Simulation summary

compound, symmetry, case, functional, remark, mean distance from H to 2 Hf neighbours (for the defect's H) [Å]
monoclinic HfO2, P21/c, "vacancy of O next to interstitial H, charge +1, at a 3-fold site of O, C1 symmetry", RPBE at r2SCAN's lattice, the H fills the vacancy, 2.124